crystal  symmetry  system  functional  remark  result
Zr5ScFe4Cu2  I4/mmm  -  SevenNet-0 (machine-learned potential)  -  bulk modulus 136 GPa
WMo  Cmme  -  PBEsol  -  volume 15.5 Å³/atom
CrHfCN  Cm  vanadium incorporated on the Cr sublattice, substituted fraction x = 1/8  N12  doubtful: the moment doesn't fit the electron count, so bands are partly filled on this k-mesh  net spin moment of the cell 1.469 μB; largest spin moment on one atom 2.088 μB
KCuS  Pnma  -  HSE06  -  calculated band gap 3.08 eV
Ag₄Al₃  -  (100)-oriented slab, around 11 Å thick, {211} surface in the parent cubic setting, substitutional Cu on the outermost Ag sites  LDA  -  work function 4.57 eV
Ba3Hf2ZrP6  C2/m  -  r2SCAN  -  density of states within about 0.4 eV of the Fermi level 0.154 states/eV per atom; shear modulus (Hill average) 48.18 GPa; Young's modulus (Hill average) 119.4 GPa; energy of mixing from BaZrP2 and BaHfP2 in the R-3m structure 0.429 meV/atom; Poisson's ratio (Hill average) 0.239; longitudinal speed of sound in a polycrystal 4.898 km/s
In₇As₂Sb₅  P1  Ga_In (site 1 of 7), substituted fraction x = 1/14  HSE03+SOC  -  calculated gap between filled and empty levels 0.050 eV
In₃Al₃PAs₅  P1  As_In⁰ (site 2 of 3), 36-atom simulation cell  HSE06  -  calculated widest gap near the Fermi level 1.075 eV; calculated gap between filled and empty levels 1.075 eV
Al₅As₃Sb₂  R3m  -  PBEsol  -  lowest optical phonon at the zone centre (negative if imaginary) 39.57 cm⁻¹
Ga₄N₃P  Pmn2₁  Liᵢ⁰, 32-atom simulation cell  PBEsol  -  calculated widest gap near the Fermi level 1.293 eV; calculated gap between filled and empty levels 0.000 eV
FeCo₅Al₆  Cmmm  (010) face, t_film = 18.0 Å  PBEsol  -  surface energy 2.59 J/m2
Mg2TiAu3  P4/mmm  -  mBEEF  -  magnetic moment 0.22 μB/atom
Sr₅CaO₆  C2/m  P_O (site 2 of 2), substituted fraction x = 1/24  PBEsol  -  substitution energy 6.55 eV
ReAu₅  Amm2  -  PBEsol  -  density of states within about 0.4 eV of the Fermi level 0.749 states/eV per atom; spin polarisation near the Fermi level 3.07 %; largest spin moment on one atom 0.531 μB
Mg3BN3  P63/mmc  V substituting for Mg (3-fold site), 1 in 24  PBEsol  doubtful: the moment doesn't fit the electron count, so bands are partly filled on this k-mesh  calculated widest gap near the Fermi level 1.019 eV; calculated gap between filled and empty levels 0.000 eV
Sr₂Pt₄CuAl₃  P-4m2  Li_Cu, substituted fraction x = 1/4  HSE06  -  density of states within about 0.4 eV of the Fermi level 0.374 states/eV per atom